1. In5PSb4 (space group Cmmm), at 3 GPa: LDA density of states within about 0.2 eV of the Fermi level 0.472 states/eV per atom
2. Np (space group #129), +2.4% biaxial strain in the (001) plane: r2SCAN density of states within about 0.2 eV of the Fermi level 2.267 states/eV per atom, mean Fermi velocity 1.988 10⁵ m/s, energy relative to the unstrained cell 33.85 meV/atom, mean in-plane stress, positive in tension 11.14 GPa